formula; symmetry; system; theory; remark; electronic density of states at the Fermi energy, N(EF) [states/(eV atom)]
cubic Nb; Im-3m; free-standing 2.97 nm thick (111) film, 31 ML thick; r2SCAN; a slightly lower magnetic state may exist; 1.31